Simulation summary

crystal & symmetry & system & method & remark & result \\
\hline
wurtzite AlN with 8.33% Mg and 8.33% Ge on the cation sublattice & - & fully relaxed Al$_{40}$Mg$_{4}$Ge$_{4}$N$_{48}$ supercell, one special quasi-random structure & r²SCAN+rVV10 & - & unit-cell volume per cation site 21.19 Å^3; c/a ratio 1.603; ū (cell-averaged internal parameter) 0.3815 \\
gaseous SiCl(NH3) & - & name: amminechlorosilicon & r²SCAN-D4//ωB97X-D3(BJ) & not checked against measurements & vertical ionization potential 6.46 eV; adiabatic ionisation potential (AIP) 6.33 eV; adiabatic electron affinity (anion is a weakly bound complex of fragments) 0.65 eV; vertical electron detachment energy of the weakly bound anionic fragment complex 1.76 eV \\
amorphous Si3N4 with 4.3 NH2 and 4.3 NH per nm² & - & reaction toluidine → C7H8N* + H* (by N-H scission, opening one of the surface's Si-N bonds; toluidine = p-toluidine), 1.16 nm² cell & ωB97M-V//r²SCAN+rVV10 & not checked against measurements; its edge-sharing tetrahedra may be unusually reactive; one patch of a glass that a learned potential made; the slab has a lower form & ΔE$_{r}$ for forming the adsorbed products from the non-interacting reactants -1.29 eV \\
CCCHCHCCC adsorbate on Mo(110) & - & - & rev-vdW-DF2 & - & net Bader charge of the adsorbate -2.92 e; ΔΦ upon adsorption (1 adsorbate per 1.12 nm²) -0.28 eV; highest unscaled harmonic adsorbate frequency ω$_{max}$ 3053 cm⁻¹ \\
amorphous In-Ga-Zn oxide (In:Ga:Zn = 2:1:3) & - & Ga atom (neighbours O at 1.82, 1.85 and 1.87 Å; H at 1.59 Å; nearest metal Zn at 3.03 Å; 1.59 Å from the defect) at an O vacancy holding one H (charge -1; as H on metal; the missing O was bonded to 1 In, 1 Ga and 2 Zn; nearest metals In at 1.9 Å, Ga at 1.9 Å, Zn at 2.4 Å, Zn at 2.4 Å and Zn at 3.4 Å) & HSE06 ΔSCF on r²SCAN geometries & not checked against measurements; a learned potential made the glass; it may ionize in a larger cell; metals trap two of the electrons, and in HSE06 such forms are almost never as stable as charge +1; without the cell's charged background, about 0.2 eV higher per unit of positive charge & Ga 2p core-level binding energy shift relative to the Ga average in the defect-free film 0.12 eV \\
gas-phase reaction Li(iPrCp) → Li + iPrCp & - & - & PBE0-D3(BJ) & not checked against measurements & bond-breaking enthalpy at 298 K 332.6 kJ/mol; reaction entropy change at 298 K, 1 bar 136 J/(mol K) \\
thermal ALD of CuAl2 on Al-terminated θ-CuAl2(001) from [Cu(iPr-amd)]2, then Al(CH3)3, then H2 & - & doses: 10 Pa for 2 s then 100 Pa for 10 s then 100 Pa for 10 s, with 5 s purges, iPr-amd: N,N'-diisopropylacetamidinate & a mean-field microkinetic model on optB88-vdW//rev-vdW-DF2 (worse than guessing on published processes) & this model missed its lab check; the precursor already loosens a ligand as it lands; the model has no sink for the precursor's carbon, so any that stays limits growth; saturation is unsure, as dense layers rebuild the surface; no growth of CuAl2, with solid C favoured; that may be false, as this functional puts deposition too far uphill; not yet steady & net per-cycle Al growth at 200 °C -0.018 atoms/nm²; net per-cycle Cu growth at 200 °C -0.0081 atoms/nm² \\
amorphous Ga-Zn-O with Ga:Zn = 1:1 & - & Zn atom (bonded to 4 O; 3.38 Å from the defect) at an O vacancy (charge +2; the missing O was bonded to 2 Ga and 1 Zn; nearest metals Ga at 1.9 Å, Ga at 2.0 Å, Zn at 2.2 Å, Zn at 3.1 Å and Ga at 3.2 Å) & r²SCAN & not checked against measurements; a learned potential made the glass; without the cell's charged background, about 0.2 eV higher per unit of positive charge; with the core hole its sign may differ & initial-state ΔBE(Zn 1s) vs. the Zn mean in the defect-free film -0.05 eV; initial-state zinc 1s core-electron binding energy minus that of the same atom without the defect 0.27 eV \\
dissociation of SeO$_{2}$F$_{2}$ into SeO$_{2}$F and F in the gas phase & - & - & CCSD(T)//ωB97X-D3(BJ) & not checked against measurements & bond dissociation energy (BDE) at 0 K 3.51 eV \\
lone Fe atom on a one-layer-thick, defect-free h-BN membrane without a substrate & - & relaxed adsorbed position, 72 atoms per periodic cell of the sheet & r²SCAN+rVV10 & - & highest occupied molecular orbital (HOMO) energy with respect to the vacuum on the atom's side of the sheet -3.92 eV; LUMO energy relative to the vacuum level on the atom's side -2.40 eV \\
C2/m β-Ga$_{2}$O$_{3}$ with 4.17% Nb-for-Ga substitution (1.6×10²¹ dopants per cm³) & - & periodic supercell, dopant charge state q = 0, site next to 6 O, undoped r2SCAN cell parameters, site point group m, SOC not included & r²SCAN & not checked against measurements; dopant states pin the Fermi level, so the carrier count is an estimate & shift of the valence band maximum on doping, referenced to the host atomic cores -0.055 eV; unfolded weight at the valence band edge E$_{v}$ 97 %; fraction of the valence band edge state on niobium 0.1 %; spin splitting at the top of the valence band (E$_{minority}$ − E$_{majority}$) 0.005 eV; CBM energy of the doped crystal relative to the pristine CBM, after alignment at the host cores 0.079 eV; remaining spectral weight at the bottom of the conduction band 72 % \\
Mo2N & I41/amd & dissolved Mn, rich limits set by the pure elements or spontaneous vacancies, ignoring other compounds & optB86b-vdW on r²SCAN geometries & not checked against measurements; the host's order may not be its lowest; the perfect host can distort, which makes this less sure; a lower, rearranged form of the interstitial may be missing; this route is in doubt & Q$_{int}$ (equilibrium, Mo-rich, from the most stable site) 4.68 eV; Q$_{int}$ (equilibrium, N-rich, from the most stable site) 4.93 eV \\
amorphous In-Ga-Zn oxide (In:Ga:Zn = 1:1:4) & - & O atom (bonded to 1 In, 1 Ga and 1 Zn; 2.80 Å from the defect) at an O vacancy holding one H (charge -1; as H on metal; the missing O was bonded to 2 Ga and 1 Zn; nearest metals Ga at 1.8 Å, Zn at 1.9 Å, Ga at 2.7 Å, Ga at 3.1 Å and Ga at 3.4 Å) & r²SCAN & such values missed their lab check; a learned potential made the glass; it may ionize in a larger cell; metals trap two of the electrons, and in HSE06 such forms are almost never as stable as charge +1 & ¹⁷O quadrupole coupling constant (C_Q) 5.32 MHz; EFG asymmetry parameter η 0.41 \\
an intermediate of the gas-phase addition WOCl4 + BCl3 → W(BCl2O)Cl5 & - & singlet, with both the old and the new bonds & ωB97X-D3(BJ) & - & entropy relative to the separated reactants at 298 K and 1 bar -173.7 J/(mol K); net Hirshfeld charge on the first reactant moiety 0.12 e \\
the gas-phase dissociative electron attachment e⁻ + Ir(SiH3)(CO)2 → Ir(CO)2⁻ + SiH3 & - & - & ωB97M-V//ωB97X-D3(BJ) & not checked against measurements & thermochemical reaction threshold ΔE(0 K) 1.08 eV \\
C & Fd-3m & interstitial Fe, charge -1, 1 unpaired electron & GGA-PBEsol & rough, as its spin state depends on the k-points; sensitive to a small gap between the defect's levels & smallest eigenvalue of the on-site force-constant matrix of Fe 38.0 eV/Å²; intermediate principal value of the onsite force-constant tensor Φ$_{ii}$ of the iron atom 54.6 eV/Å²; maximum principal value of the onsite force-constant tensor Φ$_{ii}$ of the iron atom 74.5 eV/Å² \\